Simulation summary

We ran r2SCAN on the (112) BaSr₂AlO₄F surface (space group I4/mcm) (outermost layer a half layer of Ba₂Sr₂O₂, subsurface 2 O, from the bulk band edges) and found that its electron affinity χ is -2.3 eV.
When the (331) surface of vacancy-ordered double perovskite rubidium hexabromotitanate(IV) (outermost layer 2 Br (out of RbBr₃), subsurface RbBr (out of RbBr₃) and Ti, from the bulk band edges) is calculated with r2SCAN+rVV10, the electron affinity χ is 4.9 eV.
We ran HSE06 on the (001) surface of Li₂SnF₆ (lithium hexafluorostannate) (space group P4₂/mnm) (outermost layer LiF₂, subsurface SnF₂, from the bulk band edges) and found that its electron affinity χ is 2.6 eV.
When the (001) surface of Cu2FeGeSe4 (space group I-42m) (ending in half a plane of Cu over 2 Se, from the bulk band edges) is calculated with r2SCAN, the electron affinity χ is 4.4 eV.
We ran r2SCAN+rVV10 on the (111̄) ordered AgIn₀.₅Ga₀.₅TeSe surface (space group C2) (outermost layer Ag, subsurface Se, from the bulk band edges) and found that its electron affinity χ is 4.7 eV.
We ran HSE06 on the (011) surface of BaCuO₂(O₂) (space group P1̄) (outermost layer BaO, subsurface O, from the bulk band edges) and found that its electron affinity χ is 3.0 eV.
We ran r2SCAN on the (110) Ag₂BeSnS₄ surface (space group I4̄2m) (outermost layer a half layer of Ag, subsurface S, from the bulk band edges) and found that its electron affinity χ is 5.1 eV.
We ran HSE06 on the (001) Rb₂AgCl₃ surface (space group Pnma) (outermost layer Rb, subsurface Cl, from the bulk band edges) and found that its electron affinity χ is 1.6 eV.